Calculated properties

SCAN gives cubic InP in No. 216 (+3% axial strain along [001] at fixed cross-section) a hole mass (harmonic mean over directions) of 0.135 m_e, an energy relative to the unstrained cell of 6.219 meV/atom and a uniaxial stress, positive in tension of 2.957 GPa. Experimentally, unstrained InP (F-43m) has a hole mass of 0.64 m_e (weighted average).
PBEsol predicts that ordered AgBr0.5Cl0.5 in No. 123 has a transverse speed of sound in a polycrystal of 1.215 km/s and an elastic Debye temperature of 147.5 K.